[HSE06] monoclinic ZrO2 (space group P21/c), Cl_O–Sc_Zr pair, charge -1, spin 1/2, on the O site with 3 Zr at a mean 2.09 Å, about C1 symmetry, nucleus: Zr with 7 O at 2.05 to 2.30 Å, 5.6 Å from the atom with the most spin: atomic spin population (Voronoi partitioning) = 0.005 electrons, local s-channel spin population (PAW-sphere projection) = 0.001 electrons, d-orbital spin population in the atom's PAW sphere = 0.004 electrons
[HSE06] V_O near the a-HfO2/a-In2O3 interface, 0.6 Å into the amorphous In2O3 from interface 1, at a site bonded to 1 Hf + 2 In (remark: one site in one model; one charge is only metastable; the glass itself may hold the carrier; a lower state of another sort isn't counted; a lower structure may be missing; this method missed its lab check): (+2/0) charge transition level above the VBM of amorphous HfO2 = 2.65 eV, separation between the amorphous HfO2 conduction-band edge and the +2/0 trap level, EC − Et = 2.91 eV
[DD-r²SCAN] anatase (TiO2), Co_Ti, net spin 1 μB at charge 0 and 2 μB at charge -1, in a metastable form at charge -1 (remark: the same atoms are lower as another defect; a lower electronic state was found; such values missed their lab check): relaxation energy in charge state 0, from the equilibrium geometry of charge state -1 = 0.92 eV, Huang–Rhys factor on the q = 0 potential energy surface, starting from the q = -1 structure = 15, effective harmonic phonon energy of the q = 0 potential energy curve in the 0/-1 configuration coordinate diagram = 53 meV, relaxation energy in charge state -1, from the equilibrium geometry of charge state 0 = 1.04 eV, Huang–Rhys factor on the q = -1 potential energy surface, starting from the q = 0 structure = 17, effective harmonic phonon energy of the q = -1 potential energy curve in the 0/-1 configuration coordinate diagram = 53 meV
[r²SCAN on r²SCAN+rVV10 geometries] (10-10)-oriented β-Si3N4 with surface concentrations of 4.5 × 10¹⁴ NH2/cm² and 4.5 × 10¹⁴ NH/cm², Hf atom (bonded to 4 N, and to 2 N of the surface) of intact adsorbed Hf(NMe2)4, coverage 0.76 per nm²: Bader atomic charge q(Hf) in the electronic ground state = 2.45 e, Bader charge of Hf with the core hole (hole charge included) = 2.44 e, extra electrons in the adsorbate's Bader volumes with the core hole relative to the ground state (overestimate of charge transfer) = 0.17
[RPBE] cubic Co (space group Fm-3m), Ar_i, ferromagnetic, another low site, Ar takes a site of Co and pushes that atom out, Ar next to 13 Co, host Co displaced off the lattice sites, 0.08 Å from the nearest ideal Co site: Ar LVM energy (lowest of 3 modes, fixed host) = 18 meV, second-lowest of the three local vibrational mode energies of Ar (host atoms fixed) = 18 meV, ħω_max of the three Ar modes (fixed host) = 19 meV
[optB86b-vdW on r²SCAN geometries] hexagonal molybdenum phosphide MoP (space group P-6m2), Nb_Mo, rich limits set by the pure elements or spontaneous vacancies, ignoring other compounds (remark: not checked against measurements): Nb impurity formation energy in the Mo-rich limit, referenced to bulk Nb = -0.59 eV, Nb impurity formation energy in the P-rich limit, referenced to bulk Nb = -1.97 eV
[r²SCAN+rVV10] GaAs(100)-(2×2), ending in As dimers with one H each, band of the bend of AsH bonded to As and two Ga (the lower in wavenumber of 2 such; 4 modes per cell), 1.3 nm² cell (remark: not checked against measurements): per-cell infrared absorption intensity for light polarized normal to the surface = 0.0 km/mol
[LAK on r²SCAN geometries] amorphous Ga-Zn oxide (Ga:Zn = 2:1), Ga atom (bonded to 4 O; 2.63 Å from the defect) at interstitial H (charge +1; as a hydroxyl; nearest metals Ga at 2.2 Å, Ga at 2.4 Å, Ga at 2.6 Å, Ga at 3.1 Å and Zn at 3.3 Å) (remark: such values missed their lab check; a learned potential made the glass; the sign means little, as η is near 1): ⁷¹Ga QCC (C_Q) = 22.3 MHz
[r²SCAN ΔSCF on HSE06 geometries] amorphous HfO2 on amorphous InGaZnO4, O atom (bonded to 1 H at 0.97 Å, 2 Zn at 1.96 to 2.05 Å and 1 Ga at 2.09 Å; bonded to the added H; 1.1 Å into the amorphous InGaZnO4 from the interface) at interstitial H (charge +1; 1.0 Å into the amorphous InGaZnO4 from the interface) in a stack (remark: atoms' shifts narrowly missed their lab check; one small model of the interface): O 1s core-level shift relative to the same atom in the defect-free structure = 2.56 eV
[PBE0-D3(BJ)//ωB97X-D3(BJ)] gas-phase dissociative electron attachment e⁻ + Hf(SiH3)(NMe2)3 → Hf(SiH3)(NMe2)2 + NMe2⁻ (remark: not checked against measurements): thermochemical threshold at 0 K = 3.83 eV
[RPBE] Mn at the coincidence interface of Ir(111) with N-terminated TiN(111), one solute atom per 1.02 nm², matched at 16:13 surface cells, rotated by 13.9°, TiN strained by 0.8% and 0.8% (remark: the same calculation in r2SCAN missed its lab check; an idealized interface, with no sites tried inside the TiN): change in ideal work of separation per segregant atom, Rice-Wang thermodynamic model, segregant on the Ir fracture surface (negative if embrittling) = -0.73 eV
[PBEsol on HSE06 geometries] zircon-type ZrSiO4, N_O–Va_O pair, charge +2, spin 1/2, about Cs symmetry, nucleus: O with 1 Si at 1.63 Å and 2 Zr at 2.15 to 2.21 Å, 2.97 Å from the atom with the most spin, mean of 2 alike: isotropic ¹⁷O hyperfine constant A_iso = -1.26 MHz, ¹⁷O anisotropic HFCC A_aniso (A∥ = A_iso + 2A_aniso) = -1.58 MHz, atomic spin population (Voronoi partitioning) = 0.008 electrons
[DD-PBE0 on HSE06 geometries] orthorhombic hafnium oxide HfO2 (space group Pca21), N_O–N_O pair, charge -1, spin 1/2, on the O site with 3 Hf at a mean 2.10 Å and the O site with 4 Hf at a mean 2.18 Å, about C1 symmetry (remark: this charge is never the stable one; the electron may be partly the host's own): integrated spin density summed over all Hf sites = -0.01 electrons, integrated spin density summed over all N sites = 0.87 electrons, integrated spin density summed over all O sites = 0.14 electrons
[optB88-vdW//rev-vdW-DF2] reaction Ti(CH3)2Cp2(g) + 1/3 Si3H8(g) → TiSi(s) + 16/7 CpH(g) + 4/3 H2(g) + 4/7 CH4(g) (remark: this method missed its lab check, putting depositions too far uphill): electronic reaction energy ΔEr = 0.72 eV, Gibbs free energy of reaction at 200 °C and 1 bar partial pressure of each gas = -1.17 eV, Gibbs free energy of reaction at 300 °C and 1 bar partial pressure of each gas = -1.53 eV, Gibbs free energy of reaction at 400 °C and 1 bar partial pressure of each gas = -1.89 eV
[r²SCAN+rVV10] fluorinated bixbyite Y2O3(111), with 3.1 bridging F per nm², C atom (in C2H5S; bonded to 3 H and C) of reacted EtSH (split into C2H5S (on Y) and H (on O)), coverage 0.52 per nm² (remark: other products may be lower): bonded C–H distance = 1.09 Å, bond length d(C-C) = 1.52 Å, height h above the top non-H atom of the adsorbate-free slab = 2.6 Å
[PBEsol] Ru substituting for Si at the Σ5 (310)[001] symmetric tilt grain boundary of fluorite CoSi2, 1.12 solute atoms per nm² (remark: not checked against measurements; a lower structure may exist): E_seg (best site, relative to the matching site in bulk CoSi2, negative if bound) = -1.19 eV
[rev-vdW-DF2] bilayer of GaSe-type Ga2SSe (Se-Ga-Ga-S from the bottom) on SnS2 in AbC AbbA stacking, sites lettered from the bottom, anions in capitals, strained to a common lattice (remark: not checked against measurements): VB edge position relative to E_vac on the upper side = -6.239 eV, energy of the conduction band bottom with the top-side vacuum level set to zero = -5.607 eV
[r²SCAN+rVV10] polar orthorhombic (Pca21) Hf0.5Zr0.5O2 with N on 3.12% of the anion sites and compensating vacancies on 1.56% of the O sites, (001) film at -2% biaxial strain, one quasi-random Hf16Zr16O61N2 cell, lowest unconstrained path found for polarization reversal in 32 formula units: transition-state cell volume normalized per cation site = 32.75 Å3, calculated energy gap (at the transition state) = 3.5 eV
[r²SCAN with HSE06 band edges] Aurivillius-phase SrBi2Ta2O9 (space group Cmc21), Se_O, on the 8b site with 1 Ta neighbours at a mean 1.89 Å (remark: a further charge may be stable): highest thermodynamically stable charge state = 6 e, lowest charge state that is stable = 0.00 e
[ωB97M-V/SMD//B3LYP-D4] breaking of the Sn-O bond in a cluster model of SnO, Sn(OH)-OSnOH, on reaction with HF2⁻ in the aqueous phase, 3 further explicit waters, etchant at 1 mol/L, a path on which the metal first binds the new group (remark: this method missed its lab check; the change with temperature is unreliable; rough, as its top isn't a saddle; the metal has fewer neighbors than in many solids, so may react far more easily than its film; the metal may hold too few waters; ωB97M-V's barriers on metals are below measured ones; forms with a further bridge, which can be much lower, were left out): effective activation Gibbs energy at 80 °C (maximum rise above the lowest preceding minimum, reactants included) = 28.8 kJ/mol, decadic logarithm of the Eyring–Polanyi rate per bond in s⁻¹ at 80 °C with etchant at 1 mol dm⁻³ = 8.6
[BEEF-vdW on rev-vdW-DF2 geometries] bare Ag(111), ordered monolayer of the carboxylic acid C8H8O2 (R-COOH → RCOO* + ½ H2, R = benzyl) (remark: not checked against measurements; a small difference, which magnifies errors): differential reaction energy per molecule from 3.47 to 3.97 molecules/nm² (negative = favorable) = 0.9 eV, differential reaction energy per molecule from 3.97 to 4.63 molecules/nm² (negative = favorable) = -0.8 eV
[LAK on r²SCAN geometries] InSb (F-43m) with C on 3.12% of the Sb sites (4.5×10²⁰ cm⁻³), periodic array of neutral dopants, at the undoped r2SCAN+rVV10 lattice, no spin-orbit coupling (remark: not checked against measurements): energy of the VBM above the Fermi level for the undoped host at the same hole concentration, assuming rigid bands = 0.198 eV, density of states at the Fermi energy for a rigid-band model of the pristine host with equal hole density = 3.6e+21 per eV per cm³
[ωB97X-D3(BJ)] the product complex of the gas-phase ligand exchange Ni(acac)2 + Al(CH3)2Cl → Ni(acac)Cl + Al(acac)(CH3)2, triplet; acac: acetylacetonate: Al-O bond distance (bond that forms during the reaction) = 1.86 Å, Al–O Mayer BO (bond made in the reaction) = 0.57
[HISS] monoclinic Ga2O3, N_O–Va_O pair, on the O site with 3 Ga neighbours at a mean 1.91 Å and the O site with 4 Ga neighbours at a mean 2.01 Å, net spin 0 μB at charge +1 and 1 μB at charge 0, in a metastable form at charge +1 (remark: one charge is never the lowest (negative U)): total mass-weighted distortion ΔQ (+1/0) = 8.52 amu^½ Å, maximum atomic displacement between charge states +1 and 0 = 0.96 Å